crystal	symmetry	system	method	total magnetic moment per atom [μB/atom]
Cu2Sb-type MnAlGe	P4/nmm	(001) surface, 17.5 Å film	LDA	0.63